| Formula | Symmetry | Case | Functional | Remark | Result |
|---|---|---|---|---|---|
| MgO | Fm-3m | Al on Mg's site next to Sc on Mg's site, charge +1, spin 1/2, about C2v symmetry, nucleus: O with 1 Al at 1.96 Å and 5 Mg at 2.10 to 2.23 Å, 4.62 Å from the atom with the most spin, mean of 2 alike | r2SCAN on HSE06 geometries | - | ¹⁷O NQCC -1.58 MHz; net spin within the atom's Voronoi cell 0.003 electrons |
| corundum (Al₂O₃) | - | Zr–H defect pair (Zr_Al–Hᵢ), charge -1, spin 1/2, about C1 symmetry, nucleus: O with 3 Al at 1.82 to 1.92 Å and 1 Zr at 2.07 Å, 2.07 Å from the atom with the most spin | r2SCAN on HSE06 geometries | - | ¹⁷O NQCC 2.68 MHz; net spin within the atom's Voronoi cell 0.045 electrons |
| baddeleyite (ZrO₂) | - | Sn at the Zr position, charge -1, spin 1/2, about C1 symmetry, nucleus: O with 3 Zr at 2.11 to 2.23 Å and 1 Sn at 2.37 Å, 2.37 Å from the atom with the most spin | r2SCAN on HSE06 geometries | this charge is never the stable one | ¹⁷O NQCC -1.68 MHz; net spin within the atom's Voronoi cell 0.047 electrons |
| HfO2 | Pca21 | Sc on Hf's site next to a vacancy of O, charge +2, spin 1/2, on the O site with 3 Hf at a mean 2.10 Å, about C1 symmetry, nucleus: O with 3 Hf at 2.03 to 2.26 Å, 2.54 Å from the atom with the most spin | PBEsol on HSE06 geometries | the electron may be partly the host's own; the sign means little, as η is near 1 | ¹⁷O NQCC 1.96 MHz |